First-principles data

amorphous SiO2 with 4.1 OH/nm², reaction O-H* + hexyne → O-(hexyne·H)* (hexyne = 3-hexyne), 1.45 nm² cell; HSE06-D3(BJ)//r2SCAN+rVV10 (remark: not checked against measurements; one patch of a glass that a learned potential made; the slab has a lower form); reaction energy (from the separated reactants to the adsorbed products, with the surface annealed) -1.60 eV
solid RhF6, molecular crystal, space group Pnma, 4 formula units per primitive cell, hypothetical packing copied from the Ir analogue; PBE0-D4//rev-vdW-DF2 (remark: the same calculation in rev-vdW-DF2 missed its lab check on differences between like compounds); static sublimation energy (no vibrations) 37.6 kJ/mol; sublimation enthalpy at 298 K 32.7 kJ/mol; D4 dispersion part of the static sublimation energy 43.6 kJ/mol
Rh2Si in Pnma, No. 62, vacancy-mediated Rh self-diffusion jump, 2.8 Å jump with fractional vector -0.18, -0.5, -0.23, from the 4c Rh site whose nearest neighbor is Si at 2.47 Å to the 4c Rh site whose nearest neighbor is Si at 2.39 Å; RPBE (remark: not checked against measurements); energy barrier 1.37 eV; energy barrier of the reverse jump 1.40 eV
vacuum-separated HfO2 (111) slab containing 5 cation planes and constructed from the non-centrosymmetric orthorhombic structure (space group Pca2_1), polar axis c, with 1 × (O replaced by N on the positive face and H⁺ added on the negative face) per 45 Å² cell; r2SCAN+rVV10 (remark: not checked against measurements); mean bond length of OH bound to 2 cations (at the polarization's negative face) 2.19 Å; mean Bader charge of OH bound to 2 cations (at the polarization's negative face) -0.70 e
Si0.5Ge0.5(100)-(2×1), with one Cl on each dimer atom, etch step (*Si)2(*SiCl)GeCl → the surface without it + GeCl2(g) (GeCl2 leaving, with its neighbour's Cl), at a site where one Ge atom starts bonded to Cl at 2.16, Si at 2.40, Si at 2.41, Si at 2.46 Å, 1.22 nm² cell; rev-vdW-DF2//r2SCAN+rVV10 (remark: not checked against measurements; one random arrangement of the alloy); reaction energy (to the separated products, at the best site found) 4.16 eV
diamond cubic Si in Fd-3m, Ni on Si's site, charge -1, spin 1/2, about Cs symmetry, nucleus: Si with 1 Ni at 2.23 Å and 3 Si at 2.31 to 2.40 Å, 2.23 Å from the atom with the most spin; HSE06 (remark: not the lowest state that a search found; the ground state is unsure; the isotropic part lacks core polarization); isotropic ²⁹Si hyperfine coupling a 31.9 MHz; axial ²⁹Si hyperfine coupling b (A∥ = a + 2b) 3.59 MHz
α-Al2O3 in R-3c, No. 167, Ru_Al, charge -1, no free-carrier scattering, 1e20 defects/cm³, 300 K, relaxation-time approximation; PBEsol (partly with r2SCAN force constants) + T-matrix and Boltzmann transport (remark: the same calculation in r2SCAN missed its lab check on dopants that give free carriers; the defect's scattering is probably a little low); phonon frequency (below which 50% of the heat is carried) 3.9 THz; phonon mean free path (below which 50% of the heat is carried) 43 nm
low-density a-InGaZnO4 (ρ = 4.75 g/cm³), Ga atom (bonded to 5 O at 1.83 to 2.21 Å), defect-free, quenched sample 7; LAK on r2SCAN geometries (remark: such values missed their lab check; a learned potential made the glass); quadrupole coupling C_Q of ⁷¹Ga -27.4 MHz
single In atom on freestanding 1T-ZrS2 monolayer with one S vacancy in the top S layer, where it lands from above, in a periodic sheet of 47 atoms; HSE06+rVV10 on r2SCAN+rVV10 geometries (remark: the spin state depends on the k-mesh); highest filled level relative to the vacuum (on the atom's side) -5.14 eV; lowest empty level relative to the vacuum (on the atom's side) -4.86 eV
clean (0001) surface of ruthenium, reaction [C4H10O3P]H* + Ru(EtCp)(dmpd) → [C4H10O3P]Ru(EtCp)* + Hdmpd (Ru(EtCp)(dmpd) = (2,4-dimethylpentadienyl)(ethylcyclopentadienyl)ruthenium) at a full inhibitor layer of butylphosphonic acid (bound by BuPO3H2 → PC4H10O3* + ½ H2; 5.7 per nm²), less one molecule per cell,, 1.57 nm² cell; r2SCAN+rVV10 (remark: not checked against measurements; from a constrained structure, not a true saddle; the reference layer relaxed to a lower form); transition-state energy (relative to the separated reactants) 3.91 eV; activation barrier (from the adsorbed state) 4.49 eV
the reactant complex of the gas-phase abstraction CuI + H → Cu + HI, doublet; PBE0-D3(BJ)//ωB97X-D3(BJ) (remark: not checked against measurements); enthalpy at 298 K relative to the separated reactants -121.5 kJ/mol
Al/Nb co-substituted Pca2₁ HfO2 (Al on 3.12% of cation sites, Nb on 3.12% of cation sites), stress-free, one quasi-random Hf30AlNbO64 cell, lowest unconstrained path found for polarization reversal in 32 formula units; r2SCAN+rVV10; volume per cation site (at the transition state) 33.08 Å³; theoretical band gap (at the transition state) 3.75 eV
Pt_Al in NiAl(110) (Al/Ni-terminated, site depth 4.2 Å); BEEF-vdW on rescaled rev-vdW-DF2 geometries (remark: the same calculation in rev-vdW-DF2 missed its lab check on pure metals); substitution energy (Pt taken from solid Pt, Al returned to solid Al) 0.68 eV
single Ru adatom at an A step (with a square microfacet) of fcc Co(111); transition-state theory on RPBE (remark: the same calculation in r2SCAN+rVV10 missed its lab check on barriers); rate per path of descending the step by a hop (25 °C) 0.11 s⁻¹; rate per path of descending the step by a hop (100 °C) 49 s⁻¹; rate per path of descending the step by a hop (250 °C) 53000 s⁻¹; rate per path of descending the step by a hop (400 °C) 2.6e+06 s⁻¹
Ge(110) surface with each topmost Ge atom bonded to one H atom, etch step (*Ge)(*GeH)2GeF + H2O(g) → (*Ge)(*GeH)GeF(OH) + *GeH2 (H2O breaking the Ge-Ge chain bond), 1.36 nm² cell; HSE06-D3(BJ)//r2SCAN+rVV10 with a ωB97M-V cluster correction (remark: r2SCAN+rVV10 missed its lab check on barriers); activation barrier (from the adsorbed state) 2.12 eV; transition-state energy (relative to the separated reactants) 1.83 eV; reverse barrier 1.07 eV
AlO(ads) on W(110); optB88-vdW//rev-vdW-DF2 (remark: the same calculation in rev-vdW-DF2 missed its lab check); formation energy (against Al(s), H2O(g) and H2(g)) -2.19 eV